{"compound": "H_i near the a-HfO₂/a-SiO₂ interface", "system": "site in a-HfO₂ at 5.5 Å from interface no. 2, bound to 1 O in the +2 state and to 3 Hf in the -1 state", "method": "HSE", "remark": "one site in one model; a metastable level; the glass itself may hold the carrier; the H stays a proton, with its electrons on the stack's own atoms; this method missed its lab check", "thermodynamic transition level ε(+1/0) relative to the valence band maximum of amorphous HfO₂ [eV]": 5.26, "depth of the (+1/0) defect level below the conduction band edge of amorphous HfO₂ [eV]": 0.30, "thermodynamic transition level ε(+1/0) relative to the valence band maximum of amorphous SiO₂ [eV]": 5.82, "depth of the (+1/0) defect level below the conduction band edge of amorphous SiO₂ [eV]": 1.66}
{"compound": "vacant O site near the boundary between non-crystalline HfO₂ and non-crystalline Al₂O₃", "system": "z = 3.0 Å into a-HfO₂ (z = 0 at interface 2), bonding neighbors: 2 Hf", "method": "TASK", "remark": "one site in one model; the same calculation in HSE06 missed its lab check", "thermodynamic transition level ε(+1/0) relative to the valence band maximum of amorphous HfO₂ [eV]": 3.79}